Crystal, Space group, System, Functional, Remark, CBM depth below vacuum [eV], experiment
beta-gallium monoselenide, -, "2D slab, layer count 1", LDA+SOC, -, 4.11, GaSe (phase not stated): electron affinity 3.35 eV
theta-aluminium oxide(100) surface, C2/m, 5.7 Å thick layer, HSE06@PBE, -, 2.34, Al2O3 (phase not stated): electron affinity 1.92 eV
Sb2SeTe2, R3m, "sheet, 2 layers", r2SCAN+rVV10, doubtful, 5.05, -
trigonal InGaSeTe, P3m1, "2D slab, layer count 1", PBEsol+D3(BJ), doubtful, 4.76, -
rock-salt KCl, Fm-3m, "(001) surface, 6.2 Å film", DFT-PBE, -, 1.28, KCl (Fm-3m): electron affinity 0.4 eV
CuInTe2, I-42d, "(110) surface, 6.5 Å film", DFT-PBEsol, -, 4.38, -
collapsed tetragonal calcium iron arsenide(101) surface, -, 3.7 Å thick layer, DFT-PBEsol, doubtful, 4.51, -
Ge5SiAsP5, -, sheet, PBE0@PBE, doubtful, 3.45, -
monoclinic tantalum vanadium oxide (TaVO5), P2_1/m, "2D slab, layer count 1", DFT-HSE06, -, 6.29, -
NaLiCl2, R-3m, "(11-20) surface, 9.4 Å film", DFT-r2SCAN, -, 1.24, -
hexagonal indium gallium phosphide (InGa2P3), P6_3mc, "(10-10) facet, 6.8 Å thick layer", DFT-PBEsol, -, 4.01, -
romarchite (tin(II) oxide), -, "2D slab, layer count 1", PBE+D3, -, 2.38, "SnO (P4/nmm): electron affinity 3.8 eV (printed film about 4 nm thick, UPS)"
CdTiBrCl5, -, 2D slab, HSE03, -, 5.35, -
anatase HfO2, I41/amd, "(001) surface, 13.2 Å film", DFT-PBE, -, 2.40, HfO2 (phase not stated): electron affinity 2.7 eV
rhombohedral magnesium beryllium cadmium telluride (Mg2BeCd2Te5), R3m, "(11-20) facet, 9.0 Å thick layer", DFT-PBE, -, 3.61, -
monoclinic Mg2CdHg2S2Te3(010) surface, Cm, 4.4 Å thick layer, DFT-r2SCAN, -, 3.41, -
trigonal indium gallium arsenide (InGa2As3), P3m1, "(11-20) facet, 8.4 Å thick layer", WC, -, 3.85, -
CdSiNSb, P3m1, "(11-20) surface, 7.8 Å film", DFT-PBE, -, 3.83, -
HfTiGe2Te8, -, 2D slab, DFT-r2SCAN, -, 4.12, -
orthorhombic TiGeO4(100) surface, Cmmm, 6.4 Å thick layer, DFT-PBEsol, -, 5.18, -
CdI2-type hafnium(IV) sulfide, -, "2D slab, 2-layer", LAK, -, 5.07, -
monoclinic aluminum orthoniobate(100) surface, P2_1, 9.7 Å thick layer, DFT-HSE06, -, 4.61, -
orthorhombic ordered Ga0.5Al0.5N(100) surface, Pmn2_1, 7.9 Å thick layer, DFT-PBE, -, 3.60, -
β-Si3N4, P63/m, "(0001) surface, 4.4 Å film", HSE06@PBE, -, 4.08, Si3N4 (amorphous): electron affinity 2.1 eV